Calculated properties

According to DFT-r2SCAN, tetragonal HoFe₂Ge₂ (No. 139) has an elastic stiffness constant C11 of 173 GPa, an elastic stiffness constant C12 of 98.7 GPa, an elastic stiffness constant C13 of 74.9 GPa, an elastic stiffness constant C33 of 199 GPa, an elastic stiffness constant C44 of 57.0 GPa and an elastic stiffness constant C66 of 85.4 GPa. According to DFT-r2SCAN, monoclinic Tl₂AgBiF₆ (No. 12) has a V/N of 18.9 Å³/atom. According to DFT-r2SCAN, hexagonal Sr₂Ca₂Zn₃Si₅ (No. 187) has a Sr-site Vzz of -1.11 ×10²¹ V/m², a strontium electric field gradient (EFG) asymmetry parameter of 0.00, a magnitude of the Sr quadrupole coupling constant of 8.15 MHz, a position of the highest-frequency peak in the strontium NQR spectrum of 1.36 MHz, a Ca-site Vzz of -0.19 ×10²¹ V/m² and a calcium electric field gradient (EFG) asymmetry parameter of 0.00. According to r2SCAN+rVV10 shifted to the HSE06 gap, monoclinic Tl₂Sm₂NpS₆ (No. 12) has a refractive index at 589 nm for light polarized nearly perpendicular to the ab plane of 2.52, a refractive index na at 589 nm of 2.59 and a refractive index nb at 589 nm of 2.63. According to r2SCAN+rVV10, Sr3AgN (Pm-3m) has a modulus of elasticity in shear of 23.6 GPa, an E-modulus of 59.7 GPa, a Poisson's ratio σ of 0.26, a calculated density of 4.56 g/cm3, a bulk modulus of 42.1 GPa and an elastic anisotropy index Aᵁ of 0.39. According to r2SCAN+rVV10, monoclinic C₂₀H₁₄N₂O₂ (No. 14) has an electron effective mass along the b axis of 2.9 m0 and an electron effective mass at 5° from the c axis of 9.2 m0. At the DFT-r2SCAN level, monoclinic AuAs₄ (No. 14) shows a CIE L* of 72, a color coordinate a* of 1, a b* coordinate in CIELAB colour space of -1 and a chroma (C*ab) of 2. According to DFT-r2SCAN, hexagonal LaSc₅Al₃ (No. 193) has an energy width ΔE of the hyperbolic window of 0.00 eV and an average interband ε₂ between 800 and 2500 nm of 35. At the DFT-r2SCAN level, monoclinic V₅Se₂S₆ (No. 12) shows a Js of 0.44 T. At the DFT-r2SCAN level, monoclinic Cu₃Au₂ (No. 12) shows a mean Cu Bader volume of 11.4 Å^3 and a mean Au Bader volume of 18.0 Å^3. At the r2SCAN+U level, orthorhombic Ba₂LaTi₃O₉ (No. 65) shows a ρλ along the worst axis of 54.0 ×10⁻¹⁶ Ω m² and a spin polarization P of the electric current of 100 %. According to DFT-r2SCAN, Sc2MgGa2 (P4/mbm) has a mean Bader charge on scandium atoms of 1.44 e, a mean Bader charge on magnesium atoms of 1.18 e and a mean Bader charge on gallium atoms of -2.03 e.